RPBE on rescaled rev-vdW-DF2 geometries predicts that Sc_Ti in Al3Ti(110) (Al-terminated, site depth 1.3 Å) (remark: the same calculation in rev-vdW-DF2 missed its lab check on pure metals) has a substitutional energy of Sc at the Ti site (μ_Sc and μ_Ti from the pure solids) of 0.20 eV and an energy of the impurity at this site relative to the same kind of site 4.0 Å deep (negative means more stable here) of -0.01 eV. r²SCAN+rVV10 on rescaled rev-vdW-DF2 geometries gives Rh in place of one Mo atom 1.5 Å below the Si-terminated Mo3Si(110) surface (remark: the same calculation in rev-vdW-DF2 missed its lab check on pure metals) a substitutional energy of Rh at the Mo site (μ_Rh and μ_Mo from the pure solids) of 0.42 eV and an energy of the impurity at this site relative to the same kind of site 4.1 Å deep (negative means more stable here) of -0.21 eV. rev-vdW-DF2 predicts that a substitutional Co atom in the top layer of Ru(10-10) (remark: this method missed its lab check on pure metals; its moment differs between functionals, so its structure may too) has an E_sub (Co replacing Ru, vs. solid Ru and FM solid Co) of -0.11 eV. rev-vdW-DF2 gives substitutional Pd at a site 4.4 Å below the W(110) surface (remark: this method missed its lab check on pure metals) a substitutional energy of Pd at the W site (μ_Pd and μ_W from the pure solids) of 1.20 eV. BEEF-vdW on rescaled rev-vdW-DF2 geometries gives one zirconium atom incorporated on the aluminum sublattice of CoAl at 4.1 Å below the Al/Co-terminated (110) face (remark: the same calculation in rev-vdW-DF2 missed its lab check on pure metals) a substitutional energy of Zr at the Al site (μ_Zr and μ_Al from the pure solids) of 0.95 eV. RPBE on r²SCAN geometries predicts that substitutional Li on the Ir site in amorphous Ir45Ta55 (site-averaged) (remark: not checked against measurements; a learned potential made the glass; only 2 sites gave a value) has an energy of substitution with Li and Ir chemical potentials taken from the bulk elements of 1.19 eV. RPBE on r²SCAN geometries predicts that substitutional Re on the Zr site in amorphous Ru50Zr50 (site-averaged) (remark: not checked against measurements; a learned potential made the glass; only 1 site gave a value) has an energy of substitution with Re and Zr chemical potentials taken from the bulk elements of 1.91 eV. r²SCAN+rVV10 on rescaled rev-vdW-DF2 geometries predicts that Rh in place of one Mo atom 1.7 Å below the Si-terminated hexagonal MoSi2(10-11) surface (remark: the same calculation in rev-vdW-DF2 missed its lab check on pure metals) has a substitutional energy of Rh at the Mo site (μ_Rh and μ_Mo from the pure solids) of -0.11 eV and an energy of the impurity at this site relative to the same kind of site 4.6 Å deep (negative means more stable here) of -0.50 eV.